DFT results

According to DD-PBE0 on HSE06 geometries, Os replacing Ga in wurtzite gallium(III) nitride (P6₃mc) (charge +2, spin 1/2, about Cs symmetry, nucleus: Ga with 4 N at 1.93 to 2.03 Å, 3.27 Å from the atom with the most spin, mean of 2 alike) (remark: the isotropic part lacks core polarization) has a gallium-69 contact hyperfine constant of 19.5 MHz and a dipolar hyperfine coupling T(⁶⁹Ga) (A∥ = A_iso + 2T) of 4.87 MHz.